First-principles data

[HSE06] beta-Si3N4 [#176], C substitutional on Si, uncharged (remark: its small supercell probably lowers the symmetry): distance from C to N (the 2 nearest N) = 1.53 Å, stretching force constant between C and N (the 2 nearest N) = 5.0 eV/Å², distance from C to N (the 3rd to 4th nearest N) = 1.53 Å, stretching force constant between C and N (the 3rd to 4th nearest N) = 4.2 eV/Å²